Computed values

compound	case	functional	remark	result
a-In-Zn-O (cation ratio In:Zn = 1:2)	Zn atom (neighbours O at 1.88, 1.90 and 1.90 Å; nearest metal Zn at 2.83 Å; 2.55 Å from the defect) at an O vacancy (charge +2; the missing O was bonded to 3 In and 1 Zn; nearest metals In at 2.3 Å, Zn at 2.5 Å, In at 2.7 Å, In at 3.2 Å and In at 3.3 Å)	r2SCAN	such values missed their lab check; a learned potential made the glass	⁶⁷Zn C_Q 55.5 MHz; η (EFG) 0.17
amorphous InGaZnO4	Zn atom (bonded to 5 O; to 4 O without the defect; 2.75 Å from the defect) at interstitial H (charge +1; as a hydroxyl; nearest metals In at 2.5 Å, Ga at 2.6 Å, Ga at 2.7 Å, Zn at 2.7 Å and In at 3.0 Å)	HSE06 on r2SCAN geometries	such values missed their lab check; a learned potential made the glass	⁶⁷Zn C_Q 21.8 MHz
amorphous oxide with a metal composition of In:Ga:Zn = 2:1:1	Zn atom (bonded to 4 O; 2.53 Å from the defect) at interstitial H (charge -1; as H on metal; nearest metals Ga at 1.8 Å, In at 2.0 Å, Zn at 2.5 Å, In at 3.1 Å and Ga at 3.2 Å)	r2SCAN	such values missed their lab check; a learned potential made the glass; usually not the lowest form at this charge	⁶⁷Zn C_Q 34.0 MHz; η (EFG) 0.47
a-In-Zn-O (cation ratio In:Zn = 1:1)	Zn atom (bonded to 5 O; 2.76 Å from the defect) at interstitial H (charge +1; as a hydroxyl; nearest metals Zn at 2.2 Å, Zn at 2.3 Å, In at 2.4 Å, Zn at 2.8 Å and In at 2.9 Å)	r2SCAN	such values missed their lab check; a learned potential made the glass	⁶⁷Zn C_Q -10.6 MHz; η (EFG) 0.88
amorphous oxide with a metal composition of In:Ga:Zn = 4:2:3	Zn atom (bonded to 4 O; to 5 O without the defect; 2.47 Å from the defect) at interstitial H (charge -1; as H on metal; nearest metals In at 1.8 Å, In at 2.1 Å, Zn at 2.5 Å, Ga at 2.5 Å and Zn at 3.2 Å)	LAK on r2SCAN geometries	such values missed their lab check; a learned potential made the glass; usually not the lowest form at this charge	⁶⁷Zn C_Q -16.0 MHz
amorphous In-Ga-Zn oxide (In:Ga:Zn = 1:1:4)	Zn atom (bonded to 4 O; 3.78 Å from the defect) at an O vacancy holding one H (charge +1; as H on metal; the missing O was bonded to 1 Ga and 3 Zn; nearest metals Ga at 1.7 Å, Zn at 1.9 Å, Zn at 2.5 Å, Zn at 2.6 Å and Zn at 3.2 Å)	HSE06 on r2SCAN geometries	such values missed their lab check; a learned potential made the glass; includes a lasting rearrangement of the glass	⁶⁷Zn C_Q 11.9 MHz
amorphous oxide with a metal composition of In:Ga:Zn = 3:1:2	Zn atom (bonded to 4 O; 2.68 Å from the defect) at an O vacancy (charge +2; the missing O was bonded to 1 In, 1 Ga and 2 Zn; nearest metals Zn at 2.3 Å, In at 2.7 Å, Zn at 2.7 Å, Ga at 2.9 Å and Ga at 3.3 Å)	LAK on r2SCAN geometries	such values missed their lab check; a learned potential made the glass; the sign means little, as η is near 1	⁶⁷Zn C_Q -24.3 MHz
amorphous oxide with a metal composition of In:Ga:Zn = 2:1:3	Zn atom (bonded to 4 O; 2.46 Å from the defect) at interstitial H (charge -1; as a hydroxyl; nearest metals Zn at 2.4 Å, Zn at 2.5 Å, In at 2.6 Å, In at 2.6 Å and In at 2.7 Å)	LAK on r2SCAN geometries	such values missed their lab check; a learned potential made the glass; metals trap two of the electrons, and in HSE06 such forms are almost never as stable as charge +1; includes a lasting rearrangement of the glass; the sign means little, as η is near 1	⁶⁷Zn C_Q 16.7 MHz